| crystal | case | method | remark | result |
|---|---|---|---|---|
| H2O/RuSi(110) (CsCl-type, Ru/Si-terminated) | - | RPBE//rev-vdW-DF2 | the same calculation in rev-vdW-DF2 missed its lab check | adsorption energy E_ads (negative = bound) -0.06 eV |
| hydroxylated monoclinic HfO2(-111) (2.3 terminal OH and 2.3 bridging OH per nm²) with adsorbed CF3 | molecular adsorption, coverage 0.76 nm⁻² | HSE06-D3//r²SCAN+rVV10 | not checked against measurements; a bond of the surface opens | adsorption energy (negative if bound) -1.00 eV |
| atomic N adsorbed on fluorinated anatase TiO2(101), with 5.2 terminal F and 5.2 bridging F per nm² | coverage of 0.86 × 10¹⁴ cm⁻² | HSE06-D3//r²SCAN+rVV10 | not checked against measurements; a bond of the surface opens | adsorption energy (negative if bound) -0.92 eV; adsorption energy with respect to 1/2 N2(g) 3.98 eV |
| SiCl4 adsorbed on Cu(100), with half a layer of Cl in fourfold hollows (c(2×2)) | molecular adsorption, coverage 0.99 nm⁻² | r²SCAN+rVV10 | not checked against measurements | adsorption energy (negative if bound) -0.37 eV |
| SiBr3CH3_ads on molybdenum (110) | - | optB88-vdW//rev-vdW-DF2 | the same calculation in rev-vdW-DF2 missed its lab check | adsorption energy E_ads (negative = bound) -1.06 eV; formation energy relative to CH4(g), SiH4(g), HBr(g) and H2(g) -3.38 eV |
| α-cristobalite SiO2(101) (4.9 single silanols per nm²) with adsorbed HfF4 | molecular adsorption, coverage 0.61 nm⁻² | HSE06-D3//r²SCAN+rVV10 | the same calculation in r2SCAN+rVV10 missed its lab check | adsorption energy (negative if bound) -1.60 eV |
| H2S adsorbed on Si(111), with one H on each top Si atom | coverage 0.87 per nm², intact | CCSD(T)-corrected RPA+rSE//r²SCAN+rVV10 | not checked against measurements | adsorption energy (negative if bound) -0.13 eV |
| cyclic surface species [CH2CH2CH2CH2CH2CH2] on the Si termination of Mo3Si(110) | - | optB88-vdW//rev-vdW-DF2 | the same calculation in rev-vdW-DF2 missed its lab check | adsorption energy E_ads (negative = bound) -0.63 eV; formation energy relative to CH4(g) and H2(g) 3.20 eV |